| crystal | symmetry | theory | ΔH_f [eV atom⁻¹] |
|---|---|---|---|
| cubic Ba2AsTaO6 | Fm-3m, #225 | PBEsol | -2.57 |